* interstitial O near the interface of SiO2 on Si(110), 7.9 Å into the Si from interface 1, bonded to 2 Si at charge 0: DFT-r2SCAN (remark: one site in one model; shallow levels aren't counted) single stable charge state over the full range of EF in the Si gap 0.00 e
* Mo3Al (Pm-3n), Mo vacancy: PBEsol + dilute-defect thermodynamics with r²SCAN vibrations (remark: the same calculation in r2SCAN missed its lab check on diffusion in compounds) base-10 logarithm of the equilibrium number of defects per lattice site at 400 °C in the stoichiometric compound -22.8, log10 of the equilibrium defect concentration per lattice site at 400 °C with 0.2 at.% excess Al -21.2, log10 of the equilibrium defect concentration per lattice site at 400 °C with 0.2 at.% excess Mo -24.4
* hydrogen interstitial (H_i) in low-density amorphous InGaZnO4, density 5.53 g/cc, 168-atom sample no. 8: HISS (remark: a learned potential made the glass; the activation energy is too high, to judge by measurements) macroscopic migration barrier, highest saddle on the easiest long-range path minus deepest-site energy, q = +1 1.76 eV
* bixbyite In2O3 (Ia-3), Va_O-mediated F_O diffusion, path: the lowest for long-range travel, charge +3: DFT-r2SCAN (remark: the pair may not be bound; a rival form or path lies close; not checked against measurements) activation energy for migration under hydrostatic strain, volume change -1.5% 1.153 eV, activation energy for migration under hydrostatic strain, volume change +1.5% 1.055 eV, diffusion barrier with -2% equibiaxial strain applied in the (001) plane (most favourable orientation) 1.113 eV, diffusion barrier with +2% equibiaxial strain applied in the (001) plane (most favourable orientation) 0.975 eV, activation energy for migration in the most favorable orientation, uniaxially stressed along [110] to -1% strain 1.099 eV, activation energy for migration in the most favorable orientation, uniaxially stressed along [110] to +1% strain 1.079 eV
* hydroxylated m-ZrO2(-111) surface (4.5 bridging OH/nm²), reaction O-H* + Ru(dmbd)(CO)3 → O-Ru(CO)3(dmbd·H)* (Ru(dmbd)(CO)3 = tricarbonyl(2,3-dimethylbutadiene)ruthenium), 1.33 nm² cell: rev-vdW-DF2//r²SCAN+rVV10 (remark: not checked against measurements) energy of the adsorbed products relative to the separated reactants, with surface annealing -0.26 eV
* the gas-phase dissociation Co(CO)(NO)(OH2) → Co(CO)(NO) + H2O: CCSD(T)//ωB97X-D3(BJ) (remark: not checked against measurements; some of this molecule's thresholds have a large triples correction) D_0 0.96 eV
* rhombohedral FOY (R-3m), sodium-on-yttrium substitution, with the pure elements as reservoirs: r²SCAN with HSE06 band edges (remark: not checked against measurements) ΔHf (EF = E_VBM + Eg/2) 5.97 eV, favored charge state for the Fermi level at the gap center -2 e
* reaction Al(C2H5)2(Cp)* → Al(C2H5)2* + (Cp)* on Al-terminated θ-CuAl2(001): r²SCAN+rVV10//rev-vdW-DF2 (remark: the same calculation in rev-vdW-DF2 missed its lab check) activation energy from the adsorbed reactant 0.30 eV, transition-state energy relative to the gas-phase reactant -1.04 eV
* the reaction Al(C2H5)F2* → Al(C2H5)F* + F* on Al-terminated Al3Ta(110): harmonic transition-state theory on RPBE//rev-vdW-DF2 log10 of the forward rate constant in s⁻¹ at 200 °C 6.7, log10 of the forward rate constant in s⁻¹ at 300 °C 7.9, log10 of the forward rate constant in s⁻¹ at 400 °C 8.9, log₁₀ of the surface reaction probability per collision from the gas phase at 300 °C 0.0
* wurtzite GaN with La on 8.33% of the cation sites, (0001) film at -1% biaxial strain, one quasi-random Ga44La4N48 cell: DFT-r2SCAN (remark: not checked against measurements) k_t² 1.4 %
* clean Ru(0001) surface, C atom (in C2H5N; bonded to 3 H and N) of the adsorbed product of the step NMe2* → MeN=CH2* + H* (earlier: NMe2 is adsorbed alone), coverage 0.99 per nm²: RPBE ΔSCF on r²SCAN+rVV10 geometries (remark: not checked against measurements; the product may have lower forms) core-level C 1s binding-energy shift (relative to C bonded to 3 H and N in gaseous HNMe2, after adding the adsorbate-free surface's work function) -1.52 eV
* non-crystalline Al2O3, one Kr atom, at one cell's bottleneck, in a ring of 6 Al and 6 O atoms, centred 1.17 Å from the nearest atom of the undisturbed glass, closest contact Kr to Al 2.39 Å, at the transition state: r²SCAN+rVV10 (remark: a learned potential made the glass; bonds of the glass change; a lower path may be missing) maximum guest harmonic frequency in the frozen-host approximation 270 1/cm, ω_harm of the guest (2nd highest mode, fixed host) 160 1/cm